First-principles data

1. reaction HCOOH* → HCO* + OH* on Ru(10-15) precovered with 1.8 (EtCp) per nm², 1.69 nm² of surface per periodic cell: harmonic transition-state theory on optB88-vdW//rev-vdW-DF2 (remark: the same calculation in rev-vdW-DF2 missed its lab check on clean surfaces' barriers; any barrier to entering the layer is left out) log10 of the probability of reaction per impinging gas molecule at 300 °C, provided the layer does not block it 0.0
2. reaction Ir(MeCp)(chd)* → Ir(cyclo[CH2CHCHCHCHCH])(MeCp)* + H* on Ir(211) precovered with 7.7 O per nm², 1.82 nm² cell, chd: 1,3-cyclohexadiene: harmonic transition-state theory on optB88-vdW//rev-vdW-DF2 (remark: the same calculation in rev-vdW-DF2 missed its lab check on clean surfaces' barriers; the barrier may be far too high, as the path may not begin at the reactant's lowest pose; may be too fast, as any rise to the separated fragments isn't counted) log10 of the probability of reaction per impinging gas molecule at 300 °C, provided the layer does not block it 0.0
3. the reaction AlH3(N(CH3)3)* → AlH2(N(CH3)3)* + H* on Mo(110) precovered with 2.3 (Cp) per nm², 1.75 nm² cell: harmonic transition-state theory on RPBE//rev-vdW-DF2 (remark: may be too fast, as any rise to the separated fragments isn't counted) log10 of the probability of reaction per impinging gas molecule at 300 °C, provided the layer does not block it 0.0